First-principles data

With HSE06, we obtain for LaCuAu2 (Cmcm) a near-Fermi-level density of states (DOS, window half-width ≈ 0.4 eV) of 0.388 states/eV per atom.
Calculations on Ba2PtCuBi2 (P-6m2) with rSCAN yield a near-Fermi-level density of states (DOS, window half-width ≈ 0.4 eV) of 0.468 states/eV per atom.
Calculations on WPtSe₄ (R3̄m) (1 + 1 superlattice) with LDA yield a near-Fermi-level density of states (DOS, window half-width ≈ 0.4 eV) of 0.340 states/eV per atom.
With HSE12, we obtain for Zr6CdIn (Pm-3) (1 + 1 superlattice) (remark: doubtful: the average over energy may be far from the value at the Fermi level itself, and can even change the other way) a near-Fermi-level density of states (DOS, window half-width ≈ 0.4 eV) of 0.524 states/eV per atom.
Calculations on Pd₂V (Immm) with rSCAN yield a near-Fermi-level density of states (DOS, window half-width ≈ 0.4 eV) of 0.805 states/eV per atom.
Calculations on Y₁₀BC (P2/m) (1 + 1 superlattice) with r2SCAN yield a near-Fermi-level density of states (DOS, window half-width ≈ 0.4 eV) of 1.301 states/eV per atom.
With r2SCAN+rVV10, we obtain for TaSeS (Cm) a near-Fermi-level density of states (DOS, window half-width ≈ 0.4 eV) of 0.455 states/eV per atom.
With HSE06, we obtain for AgCo₃TaNb (R3m) a near-Fermi-level density of states (DOS, window half-width ≈ 0.4 eV) of 0.542 states/eV per atom.